Simulation summary

Formula; Case; Method; Remark; Average interatomic distance in the bonds that stretch [Å]; Longitudinal interatomic force constant (Cartesian IFC) of the bond [eV/Å²]; H-bond length d(H···O) [Å]
OH-terminated α-cristobalite SiO2(101) with 4.9 single Si-OH groups per nm²; band of the O-H stretch of hydrogen-bonded OH bonded to Si (one mode per cell) at the reacting site after the step O-HfCl2(OH)* + H2O → O-HfCl(OH)2* + HCl (earlier: HfCl4 binds at O-H and loses Cl as HCl, then H2O replaces the grafted group's Cl with OH, releasing HCl), 1.6 nm² supercell; r2SCAN+rVV10; the product may have lower forms; 0.982; 39.8; 1.74